First-principles data

Si₂N₂O in Cmc2₁, #36 (sinoite structure, axes c < b < a, uniaxial tension along [100], other stresses relaxed) was studied in r2SCAN meta-GGA, where its relative change in volume ΔV/V0 under 15% tensile strain equals 6.8 %, its relative change in volume ΔV/V0 under 17.5% tensile strain equals 7.8 %, its relative change in volume ΔV/V0 under 20% tensile strain equals 8.7 %, its relative change in volume ΔV/V0 under 22.5% tensile strain equals 9.8 %, its relative change in volume ΔV/V0 under 25% tensile strain equals 10.7 % and its relative change in volume ΔV/V0 under 27.5% tensile strain equals 11.9 %.
PtAl₂ in Fm-3m, #225 (fluorite phase, compressive loading parallel to [100], uniaxial stress condition) was studied in r2SCAN meta-GGA (remark: past the first instability in r2SCAN), where its volumetric strain (expansion positive) under 24% compressive strain equals -8.6 %, its volumetric strain (expansion positive) under 26% compressive strain equals -9.7 %, its volumetric strain (expansion positive) under 28% compressive strain equals -10.9 % and its volumetric strain (expansion positive) under 30% compressive strain equals -12.0 %.
Within r2SCAN meta-GGA, HfSi2 in Cmcm (C49 structure, axes c < a < b, in shear on (010) along [001], other stresses relaxed) is found to have a shear-induced dilatation at 19.2% shear strain of 3.9 % and a shear-induced dilatation at 21% shear strain of 4.5 %.
RuO₂ in P4₂/mnm, #136 (rutile-type, (001)[010] shear, all other stress components relaxed) was studied in r2SCAN meta-GGA, where its shear-induced dilatation at 1.4% shear strain equals 0.0 %, its shear-induced dilatation at 3.5% shear strain equals 0.0 %, its shear-induced dilatation at 7% shear strain equals -0.1 %, its shear-induced dilatation at 10.5% shear strain equals -0.3 %, its shear-induced dilatation at 14% shear strain equals -0.7 % and its shear-induced dilatation at 17.5% shear strain equals -1.3 %.
An ordered alloy with scandium at a site fraction x = 1/16 on the copper sublattice of Cu in Fm-3m, #225 (charge-neutral Cu₁₅Sc supercell (Im-3m) under uniaxial tensile stress along [110]) was studied in r2SCAN meta-GGA, where its relative change in volume ΔV/V0 under 7.5% tensile strain equals 1.3 % and its relative change in volume ΔV/V0 under 10% tensile strain equals 1.0 %.
Ru in Fm-3m, #225 (pure shear stress on the (001) plane in the [110] direction) was studied in r2SCAN meta-GGA, where its shear-induced dilatation at 1.4% shear strain equals 0.0 % and its shear-induced dilatation at 3.5% shear strain equals 0.1 %.
LiF in Fm-3m, #225 (under uniaxial tension along [111], all other stress components relaxed) was studied in r2SCAN meta-GGA, where its relative change in volume ΔV/V0 under 15% tensile strain equals 12.9 %.
An ordered alloy with tin at a site fraction x = 1/16 on the germanium sublattice of Ge in Fd-3m, #227 (electrically neutral R3m cell of Ge₁₅Sn, tensile test along [111], fully relaxed apart from the imposed strain) was studied in r2SCAN meta-GGA, where its relative change in volume ΔV/V0 under 1% tensile strain equals 0.8 %, its relative change in volume ΔV/V0 under 2.5% tensile strain equals 1.8 %, its relative change in volume ΔV/V0 under 5% tensile strain equals 3.8 %, its relative change in volume ΔV/V0 under 7.5% tensile strain equals 5.7 %, its relative change in volume ΔV/V0 under 10% tensile strain equals 7.9 % and its relative change in volume ΔV/V0 under 12.5% tensile strain equals 9.9 %.
Ni₂Al₃ in P-3m1, #164 (D5_13, shear on the (11-20) plane in the [0001] direction, remaining stresses relaxed to zero) was studied in r2SCAN meta-GGA (remark: the indices depend on the axes' setting, which may be turned 180° about c from the usual one), where its shear-induced dilatation at 19.2% shear strain equals 1.7 % and its shear-induced dilatation at 21% shear strain equals 1.7 %.
AlN in F-43m, #216 (under uniaxial tension along [100], all other stress components relaxed) was studied in r2SCAN meta-GGA (remark: past the first instability in r2SCAN), where its relative change in volume ΔV/V0 under 52.5% tensile strain equals 42.9 %.
Within r2SCAN meta-GGA, NbC in Fm-3m, #225 (under uniaxial tension along [111], all other stress components relaxed) (remark: past the first instability in r2SCAN) is found to have a relative change in volume ΔV/V0 under 12.5% tensile strain of 6.8 %, a relative change in volume ΔV/V0 under 15% tensile strain of 8.4 %, a relative change in volume ΔV/V0 under 17.5% tensile strain of 9.8 %, a relative change in volume ΔV/V0 under 20% tensile strain of 11.2 %, a relative change in volume ΔV/V0 under 22.5% tensile strain of 12.5 % and a relative change in volume ΔV/V0 under 25% tensile strain of 13.6 %.
SiC in F-43m (in tension along [211], other stresses relaxed) was studied in r2SCAN meta-GGA, where its relative change in volume ΔV/V0 under 15% tensile strain equals 12.1 %, its relative change in volume ΔV/V0 under 17.5% tensile strain equals 14.4 %, its relative change in volume ΔV/V0 under 18.8% tensile strain equals 15.6 % and its relative change in volume ΔV/V0 under 20% tensile strain equals 16.9 %.